Task: estimate the DFT-HSE06 result for substitutional W on the Al site in GaAl3P4 in P-43m (an ordered alloy).
Answer: ZPL position for hole capture by a center of charge 0 1.42 eV, Franck–Condon relaxation energy on hole trapping by the 0 charge state 0.12 eV, PL peak position for radiative hole capture by the 0 charge state 1.30 eV and luminescence band width at 300 K for capture of a hole by the defect with charge 0 0.18 eV